AlGa3Se4 (#186) by r²SCAN+rVV10 => max. phonon frequency 418 1/cm, first moment of the normalized phonon density of states 177 1/cm, Debye characteristic temperature from the first moment of the phonon spectrum 340 K, maximum phonon gap width Δω_max 30 1/cm, zero-point energy correction 33.0 meV atom⁻¹, mass-specific isochoric heat capacity at 298 K 0.335 kJ/(kg K)